We ran r2SCAN+rVV10 on a shorted capacitor of tetragonal (P4mm) PbTiO3 (001) between RuO2-ended SrRuO3(001) electrodes (17 cation planes thick, ending in PbO, cubic perovskite SrRuO3 strained to fit the film, abrupt single-domain model, with Sr in place of all the outermost cations at its top interface, polarized toward the top interface) (remark: not checked against measurements; carriers spilled into the film in r2SCAN+rVV10, so barriers and fields reflect a pinned band edge, not the interface; a band edge is near the Fermi level in r2SCAN+rVV10, so carriers may spill into the film in the reference capacitor) and found that its shift of the top interface's electron barrier from the stoichiometric interface's is -0.33 eV.
When the Pt(111)/wz-Al0.67Sc0.33N(0001)/Pt(111) heterostructure under short-circuit conditions (8 cation planes thick, ordered alloy with zigzag chains of the rarer cation, fcc Pt strained to fit the film, abrupt single-domain model, with Al in place of all the outermost cations at its top interface, polarized away from the top interface) is calculated with r2SCAN+rVV10 (remark: not checked against measurements), the shift of the top interface's electron barrier from the stoichiometric interface's is 0.09 eV.
When a ferroelectric Pca2_1 Hf0.5Zr0.5O2(001) film sandwiched between W(110) electrodes under short-circuit conditions (single-domain ordered alloy film of 8 cation planes, atomically sharp contacts to bcc tungsten strained to match it, P with respect to cubic fluorite, 1/2 additional fluorine per outermost cation at the upper contact, polarized toward the lower contact) is calculated with TASK on r2SCAN+rVV10 geometries (remark: not checked against measurements), the shift of the top interface's electron barrier from the stoichiometric interface's is -0.16 eV.
We ran LDA on r2SCAN+rVV10 geometries on a shorted capacitor of polar (Pca21) Hf0.5Zr0.5O2 (111) between Ru(0001) electrodes (6 cation planes thick, ordered alloy, hcp Ru strained to fit the film, abrupt single-domain model, polarization counted from cubic fluorite, with 1 O added for each outermost cation at its top interface, polarized away from the top interface) (remark: not checked against measurements) and found that its shift of the top interface's electron barrier from the stoichiometric interface's is 0.71 eV.
When an MFM capacitor at 0 V (ferroelectric: tetragonal P4mm PbTiO3 (001), both electrodes: Pt (001)) (17 cation planes thick, ending in TiO2, fcc Pt strained to fit the film, abrupt single-domain model, with Hf in place of all the outermost cations at its top interface, polarized away from the top interface) is calculated with RPBE on r2SCAN+rVV10 geometries (remark: not checked against measurements), the shift of the top interface's electron barrier from the stoichiometric interface's is -0.21 eV.
We ran LDA on r2SCAN+rVV10 geometries on a shorted capacitor of polar (Pca21) Hf0.5Zr0.5O2 (001) between Mo(110) electrodes (8 cation planes thick, ordered alloy, bcc Mo strained to fit the film, abrupt single-domain model, polarization counted from cubic fluorite, with 1 O removed for each outermost cation at its top interface, polarized away from the top interface) (remark: not checked against measurements) and found that its shift of the top interface's electron barrier from the stoichiometric interface's is -0.22 eV.
We ran TASK on r2SCAN+rVV10 geometries on a shorted capacitor of polar (Pca21) Hf0.5Zr0.5O2 (001) between Ti-ended TiN(111) electrodes (8 cation planes thick, ordered alloy, rock-salt TiN strained to fit the film, abrupt single-domain model, polarization counted from cubic fluorite, with 1/6 O removed for each outermost cation at its top interface, polarized toward the top interface) (remark: not checked against measurements; a band edge is near the Fermi level in r2SCAN+rVV10, so carriers may spill into the film; the reference film became distorted at an interface) and found that its shift of the top interface's electron barrier from the stoichiometric interface's is -0.33 eV.
We ran r2SCAN+rVV10 on the Al(111)/wz-Al0.67Sc0.33N(0001)/Al(111) heterostructure under short-circuit conditions (8 cation planes thick, ordered alloy with zigzag chains of the rarer cation, fcc Al strained to fit the film, abrupt single-domain model, with 2/3 N added for each outermost cation at its top interface, polarized away from the top interface) (remark: not checked against measurements; an electrode reconstructed; an electrode reconstructed in the reference capacitor) and found that its shift of the top interface's electron barrier from the stoichiometric interface's is -0.01 eV.